Calculated properties

PBEsol0 gives ScBiV2O8 (I-4m2) (remark: doubtful: it includes the strain energy of another functional's geometry) a ΔH_mix relative to BiVO4 (I41/amd) and ScVO4 (I41/amd) of 36.37 meV per atom.